First-principles data

BLYP gives a neutral interstitial N atom in SrIr$_4$Zn$_8$ (space group C2/m) (26-atom supercell, elemental reference states) (remark: doubtful: it includes the strain energy of another functional's geometry) an E$_{form}$ of 1.46 eV. r2SCAN gives a neutral vacant Al site in TiCo$_2$Al$_2$ (space group I4/mmm) (25-atom supercell, elemental reference states) an E$_{form}$ of 2.84 eV. HSE06 predicts that a neutral Br vacancy (2-fold site) in K2RuBr6 (space group C2/m) (36-atom cell, from the pure elements) (remark: doubtful: it includes the strain energy of another functional's geometry) has an E$_{form}$ of 1.24 eV. PBEsol predicts that a neutral native Pt interstitial in Ir$_2$Pt$_6$GeSi$_7$ (space group Pm) (32-atom supercell, elemental reference states) has an E$_{form}$ of 2.03 eV. rev-vdW-DF2 predicts that a neutral interstitial H atom in CuSbSnS$_4$ (space group Imma) (28-atom supercell, elemental reference states) (remark: doubtful: it includes the strain energy of another functional's geometry) has an E$_{form}$ of 0.39 eV. r2SCAN predicts that a neutral Tl vacancy in SmTl (space group Pm-3m) (32-atom cell, Sm-rich) has an E$_{form}$ of 0.38 eV. PBEsol predicts that a neutral vacant Sc site (next to 10 Al, 2 Sc and 2 Zn) in Sc$_2$ZnAl$_3$ (space group Pmm2) (36-atom supercell, elemental reference states) has an E$_{form}$ of 2.99 eV. HSE06 gives neutral Li on the Nb site in Li$_5$NbO$_5$ (space group C2/c) (44-atom supercell, elemental reference states) an E$_{form}$ of 12.80 eV. PBEsol predicts that a neutral vacant As site in CsCl-type uranium arsenide (in the arsenic-rich limit, using a cell of 32 atoms) has an E$_{form}$ of 2.98 eV. SevenNet-l3i5 (machine-learned potential) gives a neutral vacant S site (next to 2 Ti and 1 Zr) in a sheet of Zr$_2$TiS$_6$ (27-atom supercell, elemental reference states) an E$_{form}$ of 1.36 eV. HSE06 predicts that neutral Se on the Ge site (next to 1 S, 4 Se and 1 Te) in Ge$_6$SSe$_2$Te$_3$ (space group P1) (24-atom supercell, elemental reference states) (remark: doubtful: it includes the strain energy of another functional's geometry) has an E$_{form}$ of 1.56 eV. PET-MAD-S 1.6 (machine-learned potential) predicts that a neutral native Ca interstitial in CaPtPdAl$_2$ (space group P4/nmm) (30-atom supercell, elemental reference states) has an E$_{form}$ of 2.70 eV. r2SCAN gives a neutral native Cd interstitial in KAgCdS$_2$ (space group P2/c) (30-atom supercell, elemental reference states) an E$_{form}$ of 1.70 eV. LDA predicts that neutral Al on the Mo site in Mo$_2$Al (space group P$\bar{3}$m1) (in the aluminum-rich limit, using a cell of 27 atoms) (remark: doubtful: it includes the strain energy of another functional's geometry) has an E$_{form}$ of -0.19 eV. PET-OMat-S+D3(BJ) (machine-learned potential) gives a neutral native Ge interstitial in Cd$_4$SnGeO$_8$ (space group C2/m) (28-atom supercell, elemental reference states) an E$_{form}$ of 1.20 eV. MACE-MPA-0 (machine-learned potential) gives a neutral vacant Ge site in Sn$_2$Ge$_3$SiN$_8$ (space group R3m) (28-atom supercell, elemental reference states) an E$_{form}$ of 5.93 eV. r2SCAN gives a neutral native As interstitial in Ga$_3$AsSb$_2$ (space group Pmm2) (24-atom supercell, elemental reference states) (remark: doubtful) an E$_{form}$ of 2.38 eV. HSE06 predicts that a neutral native Ca interstitial in Ca$_2$HfPt$_7$P$_3$ (space group I$\bar{4}$m2) (26-atom supercell, elemental reference states) (remark: doubtful: it includes the strain energy of another functional's geometry) has an E$_{form}$ of 1.04 eV. LDA gives a neutral Bi vacancy (next to 2 Se and 4 Te) in a sheet of Bi4Sb2SeTe8 (30-atom cell, from the pure elements) (remark: doubtful: it includes the strain energy of another functional's geometry) an E$_{form}$ of 2.31 eV. r2SCAN predicts that a neutral vacant Zn site (site 3 of 3) in Rh$_3$Zn$_2$Al (space group Cmmm) (36-atom supercell, elemental reference states) has an E$_{form}$ of 2.89 eV. rVV10 predicts that a neutral vacant In site (site 4 of 7) in In$_7$GaSe$_6$S$_2$ (space group P1) (32-atom supercell, elemental reference states) has an E$_{form}$ of 2.17 eV. MACE-MPA-0 (machine-learned potential) gives a neutral vacant Rh site (site 1 of 3) in Rh$_5$Sn (space group Cmmm) (in the rhodium-rich limit, using a cell of 36 atoms) an E$_{form}$ of 0.81 eV. r2SCAN predicts that a neutral Pt vacancy (site 6 of 7) in Pt13Ni3 (space group Amm2) (32-atom cell, Ni-rich) (remark: doubtful) has an E$_{form}$ of 1.05 eV. PET-OMat-S (machine-learned potential) gives neutral Br on the Pd site in K$_5$PdO$_2$Br (space group P4/mmm) (36-atom supercell, elemental reference states) an E$_{form}$ of -0.41 eV.